We ran DFT (LDA) on As$_{3}$CsK [Fmmm] and found that its formation energy from the elements is -0.48 eV atom⁻¹.

When AgPt$_{2}$ [P2$_{1}$/m] is calculated with DFT-PBEsol, the electronic DOS in a window of about ±0.4 eV centered on the Fermi energy is 0.989 states/eV per atom.

We ran hybrid DFT (HSE06) on ordered ZrNbFe$_{2}$As$_{0.5}$P$_{1.5}$ [Pm] (remark: doubtful: it includes the strain energy of another functional's geometry) and found that its formation energy from the elements is -0.55 eV atom⁻¹.

When the (101) ordered W$_{0.1}$Mo$_{0.9}$ surface [P4/mmm] (9.2 Å film) is calculated with optPBE-vdW (remark: doubtful: it includes the strain energy of another functional's geometry), the surface energy per unit area is 3.28 J m⁻².

When NbIr2Cu [I4/mmm] is calculated with DFT-PBEsol, the cell length a is 3.939 Å and the unit-cell parameter c is 7.338 Å.

We ran DFT-PBEsol on C$_{4}$Hf$_{5}$N [C2/m] and found that its wavenumber of the lowest-lying optical phonon at the Brillouin zone centre (negative if imaginary) is 128.3 cm⁻¹.

When Ac [Fm-3m] is calculated with DFT (r2SCAN), the VRH Poisson's ratio is 0.305, the longitudinal acoustic velocity (polycrystalline average) is 2.092 km s⁻¹, the polycrystalline shear wave velocity is 1.107 km s⁻¹ and the Debye temperature from elastic wave velocities is 102.7 K.

When the (010) Bi$_{2}$SSe$_{2}$ surface [Pnma] (4.1 Å film) is calculated with r²SCAN+D3(BJ)-ATM, the ionisation energy is 5.98 eV.

When the (110) As$_{2}$Pd$_{8}$Pt surface [C2/m] (7.7 Å film) is calculated with DFT-PBEsol, the electron work function is 4.72 eV.

We ran rev-vdW-DF2 on the (111) surface of Co3Ni [Pm-3m] (10.0 Å film) (remark: doubtful) and found that its spin polarization around the Fermi energy is -66.66 %.

When the (100) N$_{4}$VW$_{3}$ surface [Imm2] (4.2 Å film) is calculated with DFT (r2SCAN), the surface energy per unit area is 2.54 J m⁻².

When N substituting for C in SnSi4C [P3m1] (1 in 4) is calculated with DFT (r2SCAN), the cell length a is 3.761 Å, the unit-cell parameter c is 9.191 Å, the mean shortest interatomic distance from the doping site is 1.824 Å and the relative variation of the volume per atom is 0.102 %.

We ran hybrid DFT (HSE06) on the (100) surface of Au8Ag3 [C2/m] (8.8 Å film) (remark: doubtful: it includes the strain energy of another functional's geometry) and found that its surface energy per unit area is 1.02 J m⁻².

We ran SevenNet-0 (machine-learned potential) on the (11$\bar{2}$0) AsC$_{2}$SbTa$_{4}$ surface [P$\bar{6}$m2] (5.0 Å film) and found that its surface energy per unit area is 1.57 J m⁻².

We ran SOGGA11 on a neutral Cu interstitial in BaCu2O3 [Cmmm] (36-atom cell) and found that its electronic DOS in a window of about ±0.4 eV centered on the Fermi energy is 0.321 states/eV per atom.

When Al$_{4}$CdP$_{4}$S [Cm] is calculated with MS0, the photon energy at which the absorption coefficient reaches 10 μm⁻¹ is 3.868 eV, the R at 589 nm is 21.89 %, the index of refraction n for 589 nm light is 2.759, the extinction coefficient κ (λ = 589 nm) is 0.000, the index of refraction n for 193 nm light is 2.086 and the extinction coefficient κ (λ = 193 nm) is 2.648.